Computed values

## amorphous GaZnO_x (Ga/Zn = 1/5), O atom (bonded to 4 Zn; 3.17 Å from the defect) at an O vacancy (charge +2; the missing O was bonded to 4 Zn; nearest metals Zn at 2.3 Å, Zn at 2.4 Å, Zn at 2.6 Å, Zn at 3.3 Å and Zn at 3.4 Å)
LAK on r2SCAN geometries results
remark: such values missed their lab check; a learned potential made the glass; the sign means little, as η is near 1
¹⁷O QCC (C_Q): 2.81 MHz

## amorphous GaZnO_x (Ga/Zn = 1/1), O atom (bonded to 2 Ga and 1 Zn; 3.96 Å from the defect) at interstitial H (charge +1; as a hydroxyl; nearest metals Zn at 2.4 Å, Ga at 2.4 Å, Zn at 2.4 Å, Ga at 2.6 Å and Zn at 3.0 Å)
HSE06 on r2SCAN geometries results
remark: such values missed their lab check; a learned potential made the glass
¹⁷O QCC (C_Q): 4.85 MHz

## amorphous In-Ga-Zn oxide (In:Ga:Zn = 3:1:1), O atom (bonded to 3 In and 1 Ga at 1.83 to 2.29 Å), defect-free, quenched sample 8
LAK on r2SCAN geometries results
remark: such values missed their lab check; a learned potential made the glass
¹⁷O QCC (C_Q): 2.17 MHz

## amorphous In-Zn oxide (In:Zn = 2:1), O atom (bonded to 3 In; 3.74 Å from the defect) at an O vacancy (charge 0; the missing O was bonded to 3 In; nearest metals In at 1.7 Å, In at 2.3 Å, In at 2.5 Å, In at 3.0 Å and In at 3.2 Å)
LAK on r2SCAN geometries results
remark: such values missed their lab check; a learned potential made the glass; the structure isn't a minimum in HSE06
¹⁷O QCC (C_Q): 5.29 MHz

## amorphous InZnO_x (In/Zn = 1/2), O atom (bonded to 1 In and 3 Zn at 2.06 to 2.20 Å), defect-free, quenched sample 7
r2SCAN with semicore states results
remark: such values missed their lab check; a learned potential made the glass
¹⁷O QCC (C_Q): 4.76 MHz

## amorphous InGaO_x (In/Ga = 3/1), O atom (bonded to 1 In and 2 Ga; to 2 In and 1 Ga without the defect; 2.46 Å from the defect) at an O vacancy with one H 3.7 Å away (charge -1; as H on metal; the missing O was bonded to 2 In and 1 Ga; the metals nearest to the vacant site are In at 2.0 Å, In at 2.0 Å, In at 3.4 Å, In at 3.4 Å and In at 3.5 Å)
HSE06 on r2SCAN geometries results
remark: such values missed their lab check; a learned potential made the glass; metals trap two of the electrons, and in HSE06 such forms are almost never as stable as charge +1
¹⁷O QCC (C_Q): 5.81 MHz

## amorphous InZnO_x (In/Zn = 1/1), O atom (bonded to 2 In and 2 Zn; 3.74 Å from the defect) at an O vacancy with one H 2.3 Å away (charge -1; as H on metal; the missing O was bonded to 1 In and 3 Zn; the metals nearest to the vacant site are In at 1.5 Å, Zn at 1.7 Å, Zn at 1.9 Å, Zn at 2.4 Å and Zn at 3.4 Å)
LAK on r2SCAN geometries results
remark: such values missed their lab check; a learned potential made the glass; it may ionize in a larger cell; metals trap two of the electrons, and in HSE06 such forms are almost never as stable as charge +1
¹⁷O QCC (C_Q): 3.32 MHz

## amorphous mixed oxide of indium, gallium and zinc in the atomic proportions 5:1:6, O atom (bonded to 1 In and 3 Zn; 3.48 Å from the defect) at an O vacancy (charge +2; the missing O was bonded to 1 In, 1 Ga and 2 Zn; nearest metals Zn at 1.9 Å, Zn at 2.2 Å, Ga at 2.4 Å, In at 2.6 Å and Zn at 3.1 Å)
DFT (r2SCAN) results
remark: such values missed their lab check; a learned potential made the glass
¹⁷O QCC (C_Q): 1.31 MHz
quadrupolar asymmetry parameter η<sub>Q</sub>: 0.62

## amorphous mixed oxide of indium, gallium and zinc in the atomic proportions 2:1:1, O atom (bonded to 3 In and 1 Zn at 2.04 to 2.22 Å), defect-free, quenched sample 8
r2SCAN with semicore states results
remark: such values missed their lab check; a learned potential made the glass
¹⁷O QCC (C_Q): 1.94 MHz

## amorphous InZnO_x (In/Zn = 5/1), O atom (bonded to 4 In at 2.03 to 2.28 Å), defect-free, quenched sample 5
LAK on r2SCAN geometries results
remark: such values missed their lab check; a learned potential made the glass
¹⁷O QCC (C_Q): -3.21 MHz

## amorphous mixed oxide of indium, gallium and zinc in the atomic proportions 4:2:3, O atom (bonded to 3 In and 1 Zn; to 3 In without the defect; 3.03 Å from the defect) at an O vacancy with one H 3.7 Å away (charge -1; as H on metal; the missing O was bonded to 1 In, 1 Ga and 2 Zn; the metals nearest to the vacant site are Zn at 1.6 Å, In at 2.0 Å, In at 2.2 Å, Zn at 2.3 Å and Ga at 3.0 Å)
DFT (r2SCAN) results
remark: such values missed their lab check; a learned potential made the glass; it may ionize in a larger cell; metals trap two of the electrons, and in HSE06 such forms are almost never as stable as charge +1
¹⁷O QCC (C_Q): 3.64 MHz
quadrupolar asymmetry parameter η<sub>Q</sub>: 0.60

## amorphous GaZnO_x (Ga/Zn = 2/1), O atom (bonded to 4 Zn at 1.89 to 2.07 Å), defect-free, quenched sample 7
LAK on r2SCAN geometries results
remark: such values missed their lab check; a learned potential made the glass
¹⁷O QCC (C_Q): -3.44 MHz

## amorphous mixed oxide of indium, gallium and zinc in the atomic proportions 2:3:1, O atom (bonded to 3 Ga; 2.57 Å from the defect) at an O vacancy holding one H (charge +1; as H on metal; the missing O was bonded to 2 Ga and 1 Zn; nearest metals Ga at 1.7 Å, Ga at 1.7 Å, Zn at 2.6 Å, Ga at 3.5 Å and Zn at 3.5 Å)
HSE06 on r2SCAN geometries results
remark: such values missed their lab check; a learned potential made the glass; includes a lasting rearrangement of the glass
¹⁷O QCC (C_Q): 5.95 MHz

## amorphous mixed oxide of indium, gallium and zinc in the atomic proportions 1:3:6, O atom (neighbours Zn at 1.93 Å (which has 4 O), Zn at 2.03 Å (3 O), Zn at 2.03 Å (4 O), Zn at 2.08 Å (5 O); 3.26 Å from the defect) at an O vacancy holding one H (charge -1; as H on metal; the missing O was bonded to 1 In, 1 Ga and 2 Zn; nearest metals Zn at 1.6 Å, Zn at 1.8 Å, Ga at 2.2 Å, In at 2.3 Å and Zn at 2.6 Å)
DFT (r2SCAN) results
remark: such values missed their lab check; a learned potential made the glass; it may ionize in a larger cell; metals trap two of the electrons, and in HSE06 such forms are almost never as stable as charge +1
¹⁷O QCC (C_Q): 3.21 MHz
quadrupolar asymmetry parameter η<sub>Q</sub>: 0.54

## amorphous In-Ga oxide (In:Ga = 1:2), O atom (bonded to 3 Ga; 2.65 Å from the defect) at interstitial H (charge -1; as H on metal; nearest metals Ga at 1.5 Å, Ga at 2.5 Å, Ga at 3.0 Å, Ga at 3.1 Å and Ga at 3.3 Å)
DFT (r2SCAN) results
remark: such values missed their lab check; a learned potential made the glass; usually not the lowest form at this charge
¹⁷O QCC (C_Q): 6.55 MHz
quadrupolar asymmetry parameter η<sub>Q</sub>: 0.26

## amorphous mixed oxide of indium, gallium and zinc in the atomic proportions 1:4:1, O atom (bonded to 4 Ga at 1.85 to 2.26 Å), defect-free, quenched sample 4
r2SCAN with semicore states results
remark: such values missed their lab check; a learned potential made the glass
¹⁷O QCC (C_Q): 2.98 MHz

## amorphous Ga<sub>2</sub>O<sub>3</sub> (a-Ga<sub>2</sub>O<sub>3</sub>), O atom (of a hydroxyl; neighbours Ga at 1.83 Å (which has 4 O), Ga at 1.94 Å (4 O); H at 1.006 Å; 1.01 Å from the defect) at interstitial H (charge +1; as a hydroxyl; nearest metals Ga at 2.3 Å, Ga at 2.4 Å, Ga at 2.4 Å, Ga at 2.5 Å and Ga at 2.9 Å)
LAK on r2SCAN geometries results
remark: such values missed their lab check; a learned potential made the glass
¹⁷O QCC (C_Q): 6.26 MHz
quadrupolar asymmetry parameter η<sub>Q</sub>: 0.33

## amorphous mixed oxide of indium, gallium and zinc in the atomic proportions 5:1:3, O atom (bonded to 2 In and 2 Zn; to 2 In and 1 Zn without the defect; 2.61 Å from the defect) at interstitial H (charge -1; as H on metal; nearest metals Zn at 1.7 Å, Zn at 1.9 Å, In at 2.3 Å, Ga at 2.4 Å and Zn at 3.1 Å)
HSE06 on r2SCAN geometries results
remark: such values missed their lab check; a learned potential made the glass; usually not the lowest form at this charge
¹⁷O QCC (C_Q): 4.10 MHz

## amorphous GaZnO_x (Ga/Zn = 1/2), O atom (bonded to 1 Ga and 2 Zn at 1.77 to 1.96 Å), defect-free, quenched sample 5
r2SCAN with semicore states results
remark: such values missed their lab check; a learned potential made the glass; the sign means little, as η is near 1
¹⁷O QCC (C_Q): -4.90 MHz

## amorphous In-Ga-Zn oxide (In:Ga:Zn = 2:1:3), O atom (neighbours In at 2.15 Å (which has 6 O), In at 2.15 Å (6 O), In at 2.18 Å (5 O), In at 2.19 Å (5 O); 2.98 Å from the defect) at an O vacancy holding one H (charge +1; as H on metal; the missing O was bonded to 2 In and 2 Zn; nearest metals Zn at 2.0 Å, In at 2.3 Å, In at 2.3 Å, Zn at 3.0 Å and Zn at 3.1 Å)
DFT (r2SCAN) results
remark: such values missed their lab check; a learned potential made the glass
¹⁷O QCC (C_Q): 1.93 MHz
quadrupolar asymmetry parameter η<sub>Q</sub>: 0.80

## amorphous mixed oxide of indium, gallium and zinc in the atomic proportions 3:2:1, O atom (bonded to 2 In, 1 Ga and 1 Zn; to 2 In and 1 Ga without the defect; 2.51 Å from the defect) at interstitial H (charge -1; as H on metal; nearest metals In at 1.9 Å, In at 1.9 Å, Zn at 2.3 Å, In at 2.7 Å and Ga at 3.3 Å)
DFT (r2SCAN) results
remark: such values missed their lab check; a learned potential made the glass; usually not the lowest form at this charge
¹⁷O QCC (C_Q): -1.56 MHz
quadrupolar asymmetry parameter η<sub>Q</sub>: 0.13

## amorphous mixed oxide of indium, gallium and zinc in the atomic proportions 1:3:2, O atom (neighbours Ga at 1.79 Å (which has 4 O), Ga at 1.96 Å (5 O), In at 2.33 Å (4 O); 3.23 Å from the defect) at an O vacancy with one H 2.5 Å away (charge -1; as H on metal; the missing O was bonded to 2 In, 1 Ga and 1 Zn; the metals nearest to the vacant site are In at 1.8 Å, In at 1.9 Å, Ga at 2.3 Å, Zn at 2.5 Å and Zn at 3.7 Å)
LAK on r2SCAN geometries results
remark: such values missed their lab check; a learned potential made the glass; metals trap two of the electrons, and in HSE06 such forms are almost never as stable as charge +1
¹⁷O QCC (C_Q): 5.10 MHz
quadrupolar asymmetry parameter η<sub>Q</sub>: 0.34

## amorphous In2O3, O atom (bonded to 4 In; 2.72 Å from the defect) at an O vacancy (charge 0; the missing O was bonded to 4 In; nearest metals In at 1.7 Å, In at 2.2 Å, In at 2.3 Å, In at 2.6 Å and In at 3.8 Å)
LAK on r2SCAN geometries results
remark: such values missed their lab check; a learned potential made the glass; it may ionize in a larger cell; includes a lasting rearrangement of the glass; the sign means little, as η is near 1
¹⁷O QCC (C_Q): 3.81 MHz

## amorphous In-Ga-Zn oxide (In:Ga:Zn = 4:1:1), O atom (bonded to 3 In and 1 Zn at 2.13 to 2.23 Å), defect-free, quenched sample 5
r2SCAN with semicore states results
remark: such values missed their lab check; a learned potential made the glass
¹⁷O QCC (C_Q): -2.39 MHz

## amorphous mixed oxide of indium, gallium and zinc in the atomic proportions 2:1:2, O atom (bonded to 1 Ga and 2 Zn; to 1 In, 1 Ga and 1 Zn without the defect; 3.29 Å from the defect) at interstitial H (charge -1; as a hydroxyl; nearest metals Zn at 2.4 Å, In at 2.5 Å, Zn at 2.7 Å, In at 2.9 Å and In at 3.0 Å)
DFT (r2SCAN) results
remark: such values missed their lab check; a learned potential made the glass; it may ionize in a larger cell; metals trap two of the electrons, and in HSE06 such forms are almost never as stable as charge +1
¹⁷O QCC (C_Q): 5.02 MHz
quadrupolar asymmetry parameter η<sub>Q</sub>: 0.24

## amorphous Ga-Zn oxide (Ga:Zn = 5:1), O atom (bonded to 2 Ga and 1 Zn; 2.42 Å from the defect) at interstitial H (charge +1; as a hydroxyl; nearest metals Ga at 2.5 Å, Ga at 2.5 Å, Ga at 2.8 Å, Zn at 3.1 Å and Zn at 3.3 Å)
HSE06 on r2SCAN geometries results
remark: such values missed their lab check; a learned potential made the glass
¹⁷O QCC (C_Q): 5.84 MHz

## amorphous In-Ga-Zn oxide (In:Ga:Zn = 1:1:2), O atom (bonded to 1 In, 1 Ga and 2 Zn; 2.82 Å from the defect) at an O vacancy holding two H (charge +2; as one H on metal and a hydroxyl; the missing O was bonded to 2 In and 2 Zn; nearest metals Zn at 1.9 Å, In at 2.2 Å, In at 2.5 Å, Zn at 2.6 Å and Ga at 3.3 Å)
HSE06 on r2SCAN geometries results
remark: such values missed their lab check; a learned potential made the glass; the sign means little, as η is near 1
¹⁷O QCC (C_Q): 1.70 MHz

## amorphous In-Ga oxide (In:Ga = 1:5), O atom (bonded to 2 Ga; 3.69 Å from the defect) at interstitial H (charge +1; as a hydroxyl; nearest metals Ga at 2.3 Å, Ga at 2.5 Å, Ga at 2.5 Å, Ga at 2.7 Å and Ga at 3.2 Å)
HSE06 on r2SCAN geometries results
remark: such values missed their lab check; a learned potential made the glass
¹⁷O QCC (C_Q): -6.92 MHz

## amorphous InZnO_x (In/Zn = 1/5), O atom (bonded to 4 Zn; 3.88 Å from the defect) at two interstitial H from a split H2 (charge 0; as one H on metal and a hydroxyl; the metals nearest to either H are Zn at 1.6 Å, Zn at 2.4 Å, Zn at 2.5 Å, In at 2.6 Å and In at 2.7 Å)
LAK on r2SCAN geometries results
remark: such values missed their lab check; a learned potential made the glass; includes a lasting rearrangement of the glass
¹⁷O QCC (C_Q): 2.10 MHz

## amorphous In-Ga-Zn oxide (In:Ga:Zn = 10:1:1), O atom (bonded to 4 In; 3.77 Å from the defect) at an O vacancy with one H 2.5 Å away (charge -1; as H on metal; the missing O was bonded to 2 In and 1 Ga; the metals nearest to the vacant site are In at 1.4 Å, Ga at 1.6 Å, In at 2.2 Å, In at 3.2 Å and In at 3.5 Å)
HSE06 on r2SCAN geometries results
remark: such values missed their lab check; a learned potential made the glass; metals trap two of the electrons, and in HSE06 such forms are almost never as stable as charge +1
¹⁷O QCC (C_Q): 1.17 MHz

## amorphous In-Ga-Zn oxide (In:Ga:Zn = 3:1:2), O atom (bonded to 1 In, 1 Ga and 2 Zn; 2.47 Å from the defect) at interstitial H (charge -1; as H on metal; nearest metals In at 1.9 Å, In at 2.0 Å, Zn at 2.3 Å, Zn at 2.8 Å and In at 3.2 Å)
HSE06 on r2SCAN geometries results
remark: such values missed their lab check; a learned potential made the glass; usually not the lowest form at this charge
¹⁷O QCC (C_Q): 2.38 MHz